## triclinic Pr4Mn3GeO12 (space group P-1)
r2SCAN+U results
mean atomic volume: 12.1 Å³/atom

## BaMg2F6 (space group P4/mmm)
r2SCAN results
shear modulus G: 49 GPa
Young's modulus of elasticity: 122 GPa

## orthorhombic La2Ni3 (space group Cmce)
r2SCAN results
ρ: 7.95 g/cm³
formation energy ΔEcp relative to the most competing phases: 3 meV atom⁻¹
atomization energy per atom: 4.63 eV/atom
electronic DOS g(EF): 0.84 per eV per atom

## Er7Au2 (space group C2/c)
r2SCAN results
remark: 4f moments left out; the magnetic order is undecided
magnetic moment per atom: 0.12 μ_B/atom

## orthorhombic YNiIn2 (space group Cmcm)
r2SCAN+rVV10 results
ρ: 7.71 g/cm³
formation energy ΔEcp relative to the most competing phases: -41 meV atom⁻¹
atomization energy per atom: 4.19 eV/atom
electronic DOS g(EF): 0.41 per eV per atom

## rhombohedral AgSn2P2 (space group R-3m)
rev-vdW-DF2 results
ρ: 5.92 g/cm³
formation energy ΔEcp relative to the most competing phases: 132 meV atom⁻¹
electronic DOS g(EF): 0.22 per eV per atom

## tetragonal ZnSiP2 (space group P-4m2)
HSEsol results
mean atomic volume: 18.6 Å³/atom

## BaLu2O4 (space group Fd-3m)
r2SCAN results
magnetic moment per atom: 0.00 μ_B/atom

## trigonal Eu4H2O3 (space group P-3m1)
PBE results
ρ: 7.87 g/cm³
formation energy ΔEcp relative to the most competing phases: 88 meV atom⁻¹
atomization energy per atom: 4.37 eV/atom
electronic DOS g(EF): 0.43 per eV per atom

## rhombohedral NiCrF6 (space group R-3)
r2SCAN results
magnetic moment per atom: 0.00 μ_B/atom

## orthorhombic CsCa2Cl5 (space group Cmcm)
r2SCAN+rVV10 results
ρ: 2.30 g/cm³
atomization energy per atom: 4.07 eV/atom

## orthorhombic Li5GeN3 (space group Imm2)
r2SCAN results
ρ: 3.07 g/cm³
atomization energy per atom: 3.51 eV/atom
expt.: Li5GeN3 (cubic, Ia-3): density 2.95 g/cm³

## tetragonal RbEuBi (space group P4/nmm)
r2SCAN+rVV10 results
remark: the magnetic order is undecided
magnetic moment per atom: 2.33 μ_B/atom

## rhombohedral Ba4CeMn3O12 (space group R-3m)
r2SCAN results
ρ: 6.22 g/cm³
formation energy ΔEcp relative to the most competing phases: -9 meV atom⁻¹
atomization energy per atom: 5.64 eV/atom

## tetragonal Fe2BeGa (space group I4/mmm)
r2SCAN results
E_form: -0.10 eV/atom

## cubic ZrB6 (space group Pm-3m)
PBE results
E_form: -0.02 eV/atom